We ran ωB97X-D3(BJ) on gaseous SbH2Br⁻ (doublet, anion of: bromodihydridoantimony) and found that its q_Hirshfeld(Sb) is -0.17 e, its Hirshfeld partial charge on each hydrogen atom is -0.09 e, its q_Hirshfeld(Br) is -0.66 e, its Hirshfeld spin on Sb is 0.76, its Hirshfeld spin population on each H atom is 0.02 and its Hirshfeld spin on Br is 0.21.
When gaseous Sb(OEt)2 (name: diethoxoantimony) is calculated with ωB97X-D3(BJ), the q_Hirshfeld(Sb) is 0.40 e, the Hirshfeld charge on each ethoxo ligand is -0.20 e, the Hirshfeld spin on Sb is 0.83 and the Hirshfeld spin population on each ethoxo ligand is 0.08.
We ran ωB97X-D3(BJ) on gaseous SbClBr⁺ (singlet, cation of: bromochloroantimony) and found that its q_Hirshfeld(Sb) is 0.85 e, its q_Hirshfeld(Cl) is 0.03 e and its q_Hirshfeld(Br) is 0.12 e.
When gaseous Sb(vinyl)2⁺ (singlet, cation of: divinylantimony) is calculated with ωB97X-D3(BJ), the q_Hirshfeld(Sb) is 0.73 e and the Hirshfeld charge on each vinyl ligand is 0.14 e.